We ran DFT (PBEsol) on the (010) face of ordered CdS₀.₅Se₀.₅ (No. 26) (7.3 Å thick) and found that its calculated E_g (direct) is 1.319 eV.
When the (112̄0) face of Ga₂NAs (No. 160) (3.6 Å thick) is calculated with DFT (PBEsol), the calculated E_g (direct) is 0.807 eV.
When the (110) face of Cs₂TiCl₄Br₂ (No. 44) (18.0 Å thick) is calculated with hybrid DFT (HSE06), the calculated E_g (direct) is 2.989 eV.
Experimentally, bulk Ga2O3 (β, C2/m) has a smallest direct gap of 4.9 eV (ARPES). When the (100) face of monoclinic gallia (6.1 Å thick) is calculated with PBE0@PBE, the calculated E_g (direct) is 4.457 eV.